Calculated properties

Compound & Symmetry & System & Theory & Result \\
\hline
mercury selenide (HgSe) & - & (110)-cut slab, roughly 9 Å in thickness, outermost Se sites occupied by Te & LAK & calculated band gap Eg 0.8 eV \\
Lu-Ir-Cu-Zn compound Lu4IrCuZn2 & R-3m & - & SevenNet-l3i5 (machine-learned potential) & lowest zone-center optical phonon frequency (negative if imaginary) 45.40 cm-1 \\